Compound; Symmetry; System; Theory; Remark; Result
wurtzite indium nitride; -; Ta_In; DD-RSH-CAM; "a further charge may be stable; this method missed its lab check"; "highest stable charge 2 e; lowest stable charge 0.00 e"
monoclinic ordered Ga0.125Al0.875N; Cm; Bi_Ga, ordered alloy; r2SCAN with HSE06 band edges; -; highest stable charge 2 e
LiNbO3-type lithium tantalate; -; W_Ta; r2SCAN with HSE06 band edges; a further charge may be stable; "highest stable charge 1 e; lowest stable charge -2 e"
hexagonal gallium nitride; -; Nb_Ga; r2SCAN with HSE06 band edges; a further charge may be stable; "highest stable charge 2 e; lowest stable charge 0.00 e"
an adatom of Ag on free-standing monolayer 2H-MoSe2; -; -; dielectric-dependent range-separated hybrid r2SCAN; -; "highest stable charge 1 e; lowest stable charge -1 e"
monoclinic ordered In0.125Al0.875N; Cm; Sb_Al, ordered alloy, Wyckoff position 2a, coordinated by 4 N at an average distance of 1.91 Å; r2SCAN with HSE06 band edges; -; highest stable charge 2 e
rhombohedral germanium telluride; -; Ru_i; DD-RSH-CAM; "a lower state may be missing; a further charge may be stable; this method missed its lab check"; highest stable charge 0.00 e
monoclinic hafnium oxide; -; Fe_i; r2SCAN with HSE06 band edges; "a lower state may be missing; the carriers may be the host's own; a charge may not be stable"; highest stable charge 4 e
bixbyite indium oxide; Ia-3; B_In, 24d site, 6-fold O coordination, mean distance 2.19 Å; hybrid DFT (HSE06); "the carriers may be the host's own; a charge may not be stable; a further charge may be stable"; highest stable charge 4 e
ceria (CeO2); Fm-3m; W_Ce; r2SCAN with HSE06 band edges; a further charge may be stable; "highest stable charge 2 e; lowest stable charge 0.00 e"
tetragonal ordered Ge0.25Si0.75; P-4m2; Nb_Si, ordered alloy, Wyckoff position 2g with 2 Si and 2 Ge neighbors at an average distance of 2.38 Å; hybrid DFT (HSE06); this method missed its lab check; "highest stable charge 1 e; lowest stable charge -1 e"
orthorhombic ordered Hf0.5Zr0.5O2; Cmmm; Sc_Hf; r2SCAN with HSE06 band edges; "a further charge may be stable; this method missed its lab check"; "highest stable charge 0.00 e; lowest stable charge -1 e"
cubic cadmium sulfide; F-43m; P_Cd; r2SCAN with HSE06 band edges; a further charge may be stable; "highest stable charge 3 e; lowest stable charge 1 e"
CuAu-ordered Ga0.5Al0.5As; P-4m2; W_Al, ordered alloy; r2SCAN with HSE06 band edges; -; "highest stable charge 1 e; lowest stable charge -1 e"
t-zirconia; -; C_O; hybrid DFT (HSE06); -; "highest stable charge 6 e; lowest stable charge -2 e"
B-tantalum pentoxide; -; Cl_i; r2SCAN with HSE06 band edges; "a lower state may be missing; a further charge may be stable"; "highest stable charge 1 e; lowest stable charge -1 e"
rhombohedral antimony telluride; -; C_i; hybrid DFT (HSE06); "a lower state may be missing; this method missed its lab check"; "highest stable charge 0.00 e; lowest stable charge -2 e"
tetragonal zinc orthostannate; P4_122; Cl_O, 8d site, nearest neighbors 3 Zn + 1 Sn, mean bond length 2.04 Å; DD-RSH-CAM; "a further charge may be stable; this method missed its lab check"; "highest stable charge 1 e; lowest stable charge 0.00 e"
cristobalite-like germanium diselenide; I-42d; H_Se; hybrid DFT (HSE06); this method missed its lab check; "highest stable charge 1 e; lowest stable charge -1 e"
α-quartz silica; -; K_i; r2SCAN with HSE06 band edges; "a lower state may be missing; a further charge may be stable"; "highest stable charge 1 e; lowest stable charge 0.00 e"
cubic ordered In0.75Al0.25As; P-43m; Mg_Al, ordered alloy; DD-RSH-CAM; this method missed its lab check; "highest stable charge 0.00 e; lowest stable charge -1 e"
romarchite (tin monoxide); -; K_Sn; DD-RSH-CAM; this method missed its lab check; "highest stable charge 0.00 e; lowest stable charge -1 e"
tetragonal barium titanate; P4mm; Zn_i; r2SCAN with HSE06 band edges; "the perfect host is probably unstable at 0 K; a lower state may be missing; a further charge may be stable"; "highest stable charge 2 e; lowest stable charge 0.00 e"
monoclinic arsenic triselenide; -; W_i; DD-RSH-CAM; "a lower state may be missing; a further charge may be stable; this method missed its lab check"; "highest stable charge 3 e; lowest stable charge -2 e"